LaIr$_{4}$Ga$_{6}$ (space group P-6m2) was studied in r2SCAN, where its density of states at the Fermi level with spin-orbit coupling equals 0.41 per eV per atom.
Hf$_{5}$Ga$_{2}$Bi (space group I4/mcm) was studied in r2SCAN, where its density of states at the Fermi level with spin-orbit coupling equals 0.84 per eV per atom.
Pd$_{2}$RhTe$_{2}$ (space group Ibam) was studied in r2SCAN, where its density of states at the Fermi level with spin-orbit coupling equals 0.34 per eV per atom.
Within r2SCAN, Sc$_{6}$CBi$_{2}$ (space group Fm-3m) is found to have a density of states at the Fermi level with spin-orbit coupling of 0.53 per eV per atom.